HSE06 predicts that the (100) surface of CaPtAl in Pnma (3.5 Å film) has a work function of 3.57 eV.
PBEsol predicts that the (11-20) surface of Co2Pd3Ni in P3m1 (7.9 Å film) has a work function of 4.77 eV.
PBEsol gives the (0001) surface of TiW3 in R-3m (3.7 Å film) a work function of 3.71 eV.
PBEsol gives a Mn2Ag2AsS6(110) slab in C2/m, no. 12 (5.1 Å film) (remark: not the ground state) a calculated E_g of 0.00 eV.
SevenNet-0 (machine-learned potential) predicts that indium substituting for zirconium (In(Zr)) (6-fold site) in hexagonal zirconium monoxide (1 in 18) has a substitutional energy of 1.92 eV.
PBEsol gives an YCo2BGe(100) slab in I4mm, no. 107 (7.4 Å film) a density of electronic states g(E) within roughly 0.2 eV on either side of the Fermi level of 0.511 states/eV per atom.
LDA predicts that the (001) surface of Ti5Se4 in I4/m (6.9 Å film) has a density of electronic states g(E) within roughly 0.2 eV on either side of the Fermi level of 1.166 states/eV per atom.
HSE06 predicts that a cadmium oxide(0001) slab in P6_3/mmc, no. 194 (9.5 Å film) has a calculated minimum direct band gap of 1.646 eV. When bulk CdO (cubic, Fm-3m) is measured, the smallest direct gap is 2.27 eV.
MS1 predicts that Nb2TaMo intermetallic in Fm-3m, no. 225 has a density of electronic states g(E) within roughly 0.4 eV on either side of the Fermi level of 1.068 states/eV per atom.
r2SCAN+SOC gives Pd2Ag5 intermetallic in C2/c, no. 15 a calculated E_g of 0.00 eV.
r2SCAN gives the (010) surface of LaPd2Sn2 intermetallic in C2/m, no. 12 (10.2 Å film) a surface energy σ of 1.22 J/m^2.
PBEsol gives a Ga2AlP2Sb(010) slab in Cm, no. 8 (8.0 Å film) an electron affinity χ of 4.23 eV.
PET-OMat-S (machine-learned potential) gives the (010) surface of K2PbSSe in P21/m (8.6 Å film) a surface energy σ of 0.13 J/m^2.
r2SCAN predicts that a Nb4AlGeC2(11-20) slab in P-6m2, no. 187 (7.9 Å film) has a surface energy σ of 2.48 J/m^2.
r2SCAN+rVV10 gives nickel substituting for silicon (Ni(Si)) in silicon monotelluride in R-3m, no. 166 (1 in 14) a density of electronic states g(E) within roughly 0.4 eV on either side of the Fermi level of 0.278 states/eV per atom.
r2SCAN gives the (010) surface of roterbärite (CuPdBiSe3) (11.9 Å film) a calculated E_g of 0.33 eV.
MACE-MPA-0 (machine-learned potential) gives neutral antisite titanium on the hafnium sublattice (Ti(Hf)) in a sheet of hafnium titanium tin sulfide (HfTiSnS6) (36-atom cell, from the pure elements) (remark: doubtful) a ΔE_f of 1.08 eV.
PBEsol gives Zn2Si2PSb2As in C2, no. 5 a mass density of 4.756 g/cm^3, an average distance from each atom to its closest neighbor of 2.397 Å, a lattice constant a of 12.65 Å, a cell parameter along the b axis of 5.786 Å, a c of 5.712 Å and a ∠(a, c) of the conventional cell of 116.4 degrees.
r2SCAN predicts that a neutral niobium vacancy defect (v(Nb)) (site 2 of 2) in hafnium tantalum niobium nitride (HfTaNbN3) in P3m1, no. 156 (48-atom cell) has a density of electronic states g(E) within roughly 0.4 eV on either side of the Fermi level of 0.298 states/eV per atom.
HSE03 predicts that HfWN2 in P-6 has a density of electronic states g(E) within roughly 0.4 eV on either side of the Fermi level of 0.124 states/eV per atom.
optPBE-vdW gives the (001) surface of CuTeSe in P213 (9.4 Å film) a work function of 5.22 eV.
optB88-vdW gives a film with its surfaces parallel to the (110) planes of lanthanum cobalt palladium phosphide (LaCoPdP2) (about 8 Å thick ({100} on the underlying tetragonal axes)) a density of electronic states g(E) within roughly 0.2 eV on either side of the Fermi level of 0.635 states/eV per atom.
r2SCAN predicts that I substituting for Te in tetragonal InTe in I4/mcm (1 in 16) (remark: doubtful) has a substitutional energy of 0.33 eV.
BEEF-vdW predicts that palladium nickel germanide (PdNiGe) in P4/nmm, no. 129 has a density of electronic states g(E) within roughly 0.4 eV on either side of the Fermi level of 0.228 states/eV per atom.